r²SCAN-L gives Ti3Te4 (No. 12) (remark: doubtful: it includes the strain energy of another functional's geometry) an enthalpy of formation of -0.79 eV/atom.